DFT results

GeSb₆Se₆Sn₂Te₆, freestanding sheet by CHGNet 0.3.0 (machine-learned potential) (remark: doubtful: the cell and its end members may not have kept one structure) => enthalpy of mixing from the two-dimensional end members GeSb₂Se₂Te₂ and SnSb₂Se₂Te₂ of the same structure type -8.315 meV per atom